DFT results

[LAK on r2SCAN geometries] amorphous InGaZnO4 with a low mass density of 5.24 g cm⁻³, O atom (bonded to 1 In and 2 Zn; 2.97 Å from the defect) at interstitial H (charge -1; as H on metal; nearest metals Zn at 1.6 Å, In at 2.0 Å, Ga at 2.9 Å, Ga at 3.1 Å and In at 3.3 Å) (remark: such values missed their lab check; a learned potential made the glass; usually not the lowest form at this charge): C_Q (e²qQ/h) of ¹⁷O = 5.36 MHz